monoclinic zirconia (space group P2$_{1}$/c), carbon-chlorine pair (C$_\text{O}$–Cl$_\text{O}$), charge 0, spin 1/2, on the O site with 4 Zr at a mean 2.21 Å and the O site with 3 Zr at a mean 2.09 Å, about C1 symmetry, nucleus: Zr with 5 O at 2.06 to 2.26 Å, 1 C at 2.31 Å and 1 Cl at 2.43 Å, 2.31 Å from the atom with the most spin by r²SCAN on HSE06 geometries (remark: this charge is never the stable one; the isotropic part is numerically unsure by about 3 MHz; the isotropic part lacks core polarization; in a test radical the isotropic part was over 25% off the all-electron value) → ⁹¹Zr isotropic hyperfine coupling constant -10.2 MHz
HfZrO$_{4}$ (HZO) (space group Pc), aluminum-fluorine pair (Al$_\text{Hf}$–F$_\text{O}$), polar orthorhombic phase, Hf and Zr in alternate (001) planes, charge -1, spin 1/2, on the O site with 2 Hf and 1 Zr at a mean 2.11 Å, about C1 symmetry, nucleus: Zr with 6 O at 2.05 to 2.25 Å and 1 F at 2.56 Å, with the most spin by PBEsol on HSE06 geometries (remark: hardly checked against measurements for such a metal; much of the isotropic part may be the PAW potential's error; the isotropic part is numerically unsure by about 3 MHz; the orbital term is left out, and may be large; the isotropic part lacks core polarization) → ⁹¹Zr isotropic hyperfine coupling constant 21.5 MHz